Computed values

Q: What does r2SCAN+rVV10 give for a (001) slab of AgCuIn2Se4 [I-4] (half a plane of CuIn termination above 2 Se, from the bulk band edges)?
A: The ionization energy is 4.6 eV.

Q: What does DFT-HSE06 give for barium-site lanthanum in Ba4Sn3O10 [I4/mmm] (site multiplicity 4, Wyckoff letter e, coordinates 0 0 0.3)?
A: The trap level E_t − E_v (+1/0) is 3.11 eV and the trap depth E_c − E_t (+1/0) is 0.01 eV.

Q: What does DFT-HSE06 give for hafnium-site aluminum next to hafnium-site tantalum in HfZrO4 [Pc] (ordered alloy phase)?
A: The E_b (energy released on pairing) for E_F = E_v + E_g/2 is 0.39 eV and the E_b (energy released on pairing) for neutral pair from neutral constituents is 3.99 eV.

Q: What does DFT-r2SCAN give for the (10-10) surface of NdAuIn [P-62m] (ending in Nd over Au)?
A: The work function Φ is 3.2 eV.

Q: What does r2SCAN+rVV10 give for a (01-1) slab of C18H36La2O18S6 [P-1] (H (out of CH2) termination above O, H (out of H2S), half a plane of H, HS (out of H2S), CH (out of CH2) and CO)?
A: The offset of occupied surface levels above the VB edge is 0.10 eV and the scalar surface stress ½ Tr f (positive if tensile) is 0.2 N/m.

Q: What does r2SCAN with HSE06 band edges give for hydrogen at an interstitial site in GeSi3 [P-4m2]?
A: The trap level E_t − E_v (+1/-1) is 0.58 eV and the trap depth E_c − E_t (+1/-1) is 0.35 eV.

Q: What does DFT-r2SCAN give for a (131) slab of Ca5As4P4 [C2/m] (P termination above As)?
A: The outward displacement of the outermost P atoms relative to the slab centre is -0.66 Å.

Task: estimate the r2SCAN with HSE06 band edges result for Li on Zn's site in Cu2ZnSnSeS3 [P1] (in the growth that favours it most).
Answer: defect formation energy at mid-gap 0.20 eV

Task: estimate the r2SCAN with HSE06 band edges result for interstitial hafnium in MgHf2O5 [Cmcm] (remark: further charges may be stable).
Answer: trap level E_t − E_v (+4/+3) 4.35 eV, trap depth E_c − E_t (+4/+3) 2.10 eV, trap level E_t − E_v (+3/+2) 4.41 eV, trap depth E_c − E_t (+3/+2) 2.04 eV, trap level E_t − E_v (+2/+1) 4.88 eV and trap depth E_c − E_t (+2/+1) 1.57 eV

Task: estimate the DFT-r2SCAN result for a (51-2) slab of MoAl3 [C2/m] (MoAl3 termination above MoAl3).
Answer: work function Φ 4.5 eV

Q: What does r2SCAN+rVV10 with HSE06 band edges give for a vacant aluminum site in InAlTe3 [Cc]?
A: The number of singly occupied orbitals in the +1 charge state is 0.00, the number of singly occupied orbitals in the 0 charge state is 1, the number of singly occupied orbitals in the -1 charge state is 0.00, the number of singly occupied orbitals in the -2 charge state is 1 and the number of singly occupied orbitals in the -3 charge state is 0.00.

Task: estimate the r2SCAN+U result for a (110) slab of CuNiO2 [C2/m] (O termination above CuNi).
Answer: outward displacement of the outermost O atoms relative to the slab centre -0.16 Å

Task: estimate the DFT-r2SCAN result for a configurationally random alloy of Zr5Ge2.25Sb0.75 [P63/mcm].
Answer: E_mix 4.1 meV/atom, regular-solution interaction parameter 0.058 eV per shared site, total spin moment per atom 0.00 μ_B/atom, mass per unit volume 7.19 g/cm³ and volume in excess of the Vegard's law prediction 0.1 %

Q: What does r2SCAN+rVV10 give for a (210) slab of Pb3SnTe4 [Pm-3m] (Pb2Te2 termination above PbSnTe2, from the bulk band edges)?
A: The electron affinity χ is 3.7 eV.

Task: estimate the r2SCAN+rVV10 with HSE06 band edges result for indium-site zinc in In2Se3 [Cc] (site 4a: 0.03 0.26 0.5) (remark: further charges may be stable).
Answer: zero-phonon energy for electron capture at a centre of charge 0 1.26 eV

Task: estimate the DFT-r2SCAN result for a (110) slab of CuAs2O6 [C2/c] (O (out of AsO) termination above As (out of AsO) and 2 O, from the bulk band edges).
Answer: ionization energy 8.2 eV